formula	space group	method	remark	result
Li2Ge	#63	OFR2	-	cell volume per atom 15.0 Å³/atom
BaCuGe3	#107	MVS	-	calculated bandgap 0.00 eV
BaPbS2	Pm	PBEsol	without LO-TO splitting	ω_max(Γ) 207 cm^-1
Be2AuGaSe4	#121	PBEsol+D3(BJ)	-	Debye temperature from elastic constants 272.0 K
KAcSeTe	R3m	PET-OMat-S (machine-learned potential)	without LO-TO splitting	ω_max(Γ) 132 cm^-1
Ir6Cd3Al2Ga	#65	r2SCAN	-	cell volume per atom 15.0 Å³/atom
Sr2CoO2Cl2	I4/mmm	BLYP	without LO-TO splitting	ω_max(Γ) 451 cm^-1
MgZn2P2	#164	PBEsol	-	cell volume per atom 17.0 Å³/atom